Formula	Symmetry	Functional	Remark	Energy of mixing from In3GaAl4Sb8 and In3GaAl4As8 in the Pm structure [meV/atom]
monoclinic ordered In0.375Ga0.125Al0.5Sb0.875As0.125	Pm	r2SCAN50	doubtful: it includes the strain energy of another functional's geometry	7.208